| Crystal | Symmetry | Method | Result |
|---|---|---|---|
| V4Mn3Fe | Pmmm | r2SCAN | E_f -0.19 eV/atom |
| Na3Np2NbN6 | P-1 | r2SCAN | effective electron mass along a direction 13° from [010] 4.7 m_0; electron effective mass along a direction 21° from [101] 12 m_0; electron effective mass along a direction 14° from [10−1] 24 m_0 |